DFT results

r²SCAN with HSE06 band edges predicts that the point defect S_Si in beta-MoSi₂ (remark: a charge may not be stable; a further charge may be stable; this method missed its lab check) has a highest stable charge of 2 e and a lowest stable charge of -2 e.

DD-RSH-CAM gives the point defect Co_Ga in cubic GaAs (remark: this method missed its lab check) a highest stable charge of 0.00 e and a lowest stable charge of -1 e.

DD-RSH-CAM predicts that the point defect N_Te in trigonal Te (remark: this method missed its lab check) has a highest stable charge of 0.00 e and a lowest stable charge of -1 e.

HSE06 gives the point defect Bi_Ti in rutile (TiO₂) (remark: this method missed its lab check) a highest stable charge of 1 e and a lowest stable charge of -1 e.